r2SCAN on r2SCAN+rVV10 geometries run on pristine CoSi2(111) terminated by a complete Si–Co–Si triple layer, F atom (bonded to Si of the surface; one of 2 alike) of reacted MoF6 (split into F4Mo (on Co and Si) and 2 × F (on Si)), 0.91 nm⁻² coverage (remark: other products may be lower) finished: ground-state QTAIM charge of F = -0.85 e, q_Bader(F) with the core hole (hole charge included) = -0.08 e, extra electrons in the adsorbate's Bader volumes with the core hole relative to the ground state (overestimate of charge transfer) = 0.34
r2SCAN ΔSCF on r2SCAN+rVV10 geometries run on Al2O3(0001) (α phase, clean surface), C atom (bonded to H, 2 C and Zr) of intact adsorbed ZrCp(NMe2)3, 0.73 nm⁻² coverage (remark: not checked against measurements; partly dissociated, with a bond stretched by over 18%; at best metastable, as a reacted form is lower) finished: core-level C 1s binding-energy shift (relative to C bonded to H, 2 C and Zr in gaseous ZrCp(NMe2)3) = -0.48 eV, initial-state part of the C 1s shift (relative to C bonded to H, 2 C and Zr in gaseous ZrCp(NMe2)3) = 0.40 eV, final-state (screening) part of the C 1s shift (relative to C bonded to H, 2 C and Zr in gaseous ZrCp(NMe2)3) = -0.88 eV
r2SCAN run on amorphous ternary oxide containing gallium and zinc in a mole ratio of 1 to 1, Ga atom (bonded to 5 O at 1.84 to 2.06 Å), pristine, quenched model 1 (remark: such values missed their lab check; a learned potential made the glass) finished: ⁷¹Ga quadrupolar coupling constant C_Q = -11.1 MHz, electric field gradient asymmetry parameter = 0.36
ωB97M-V//ωB97X-D3(BJ) run on dissociation of OsS⁺ into Os and S⁺ in the gas phase (remark: not checked against measurements; includes a large, rough spin-orbit shift; a ground state's spin is unsure) finished: ΔE of dissociation at 0 K = 5.75 eV